DFT results

Q: What does PET-OMat-S (machine-learned potential) give for C3Mo2Sc2 in C2/m (remark: without LO-TO splitting)?
A: The top optical phonon is 666 cm⁻¹.

Q: What does mBEEF give for the Ga_Zn defect in ordered RbMg0.5Zn0.5F3 in P4/mmm (1 in every 4 substituted)?
A: The net spin moment of the cell is 1 μB and the largest spin moment on one atom is 0.561 μB.

Task: estimate the r2SCAN result for the In_Sc defect in ScTe2 in C2/m (1 in every 10 substituted) (remark: doubtful: the cells may differ in a second way, such as a distortion that only some of them made, so their differences needn't come from the stated change).
Answer: lattice constant a 7.644 Å, lattice constant b 14.01 Å, lattice constant c 4.133 Å, mean distance from the doped site to its 8 nearest neighbours 3.258 Å and change in volume per atom 4.409 %

Q: What does PBEsol give for the Li_Zn defect in BaGa2MgZn2 in P-3m1 (1 in every 18 substituted)?
A: The substitution energy is 0.2 eV.

Q: What does PBEsol give for the Si_C defect (site 2 of 6) in C6Ta3TiV2 in P3m1 (1 in every 24 substituted)?
A: The substitution energy is 3.6 eV.

Q: What does HSE06 give for ordered Cd0.8Mg0.2Se0.2Te0.8 in P1?
A: The lattice constant a is 4.570 Å, the lattice constant b is 7.903 Å, the lattice constant c is 10.18 Å, the density is 5.262 g/cm³, the mean distance to the nearest neighbour is 2.747 Å and the mean distance from Se to its 4 nearest neighbours is 2.671 Å.

Task: estimate the PBEsol result for the neutral Ca_Co defect in Ca2CoNi3P4 in P-4m2 (40-atom supercell).
Answer: density of states within about 0.4 eV of the Fermi level 0.475 states/eV per atom, spin polarisation near the Fermi level -4.49 % and largest spin moment on one atom 0.562 μB

Q: What does optB88-vdW give for AuCaSnY (110) in F-43m (7.8 Å thin film) (remark: doubtful)?
A: The density of states within about 0.2 eV of the Fermi level is 0.406 states/eV per atom.

Task: estimate the optPBE-vdW result for the Hf_Ta defect in CuIr2Ta in P4/mmm (1 in every 8 substituted) (remark: doubtful: it includes the strain energy of another functional's geometry).
Answer: substitution energy -1.3 eV

Task: estimate the SevenNet-l3i5 (machine-learned potential) result for the neutral V_Ba defect (10-fold site) in AsBa2GaSn in P-1 (30-atom supercell, referenced to the pure elements) (remark: doubtful: a label or description may not fit the structure that was computed).
Answer: defect formation energy 2.8 eV

Q: What does BEEF-vdW give for Ga2Ge3Lu3Ni in P-62m (remark: doubtful: it includes the strain energy of another functional's geometry)?
A: The energy of formation is -0.5 eV per atom.

Task: estimate the HSE06 result for AsMn2 (110) in F-43m (3.9 Å thin film).
Answer: calculated band gap 0.0 eV

Q: What does r2SCAN give for the Au_Mg defect in layered hexagonal MgMoN2 (1 in every 8 substituted) (remark: doubtful)?
A: The net spin moment of the cell is 0.400 μB and the largest spin moment on one atom is 0.140 μB.

Q: What does r2SCAN+SOC give for AsCSc3 (100) in Cmcm (7.1 Å thin film) (remark: doubtful: it includes the strain energy of another functional's geometry)?
A: The surface energy is 1.7 J/m².

Task: estimate the rVV10 result for Cr4MoWS4Se8 in Cm (remark: doubtful).
Answer: net moment 0.0 μB per atom

Task: estimate the r2SCAN result for the (100) surface of Co8Sn in I4/mmm (11.3 Å film).
Answer: net moment 1.6 μB per atom